Computed values

1. bare W(110), MoO2Cl2 adsorbed on a full inhibitor layer of aniline (bound by aniline → C6H6N* + ½ H2; 2.7 per nm²), less one molecule per cell,, 1.48 nm² cell: r²SCAN+rVV10 (remark: not checked against measurements) molecular adsorption energy (negative if bound) -5.73 eV
2. amorphous HfO₂ surface bearing 6.7 OH groups per nm², reaction Hf(NMe2)4 → HfC8H24N4(H)* (in which the surface's O-H bond parts, with what it took from the surface in brackets; Hf(NMe2)4 = tetrakis(dimethylamido)hafnium) at a full inhibitor layer of isopropanol (bound by iPrOH + OH* → C3H7O* + H2O; 5.0 per nm²), 10 Pa gas pressure, 1.19 nm² cell: transition-state theory on HSE06-D3(BJ)//r²SCAN+rVV10 (remark: not checked against measurements; one patch of a glass that a learned potential made; with estimated vibrations) Arrhenius activation energy of the reaction from the adsorbed state (250 °C) 2.24 eV, log10 of the rate constant of the reaction from the adsorbed state in s⁻¹ (250 °C) -11.6, log10 of the forward rate per site in s⁻¹, ignoring the reverse reaction (250 °C) -20.3